Within HSE06, In2AgSb in P4/mmm, tetragonal is found to have a wavenumber of the lowest-lying optical phonon at the Brillouin zone centre (negative if imaginary) of -47.52 cm-1.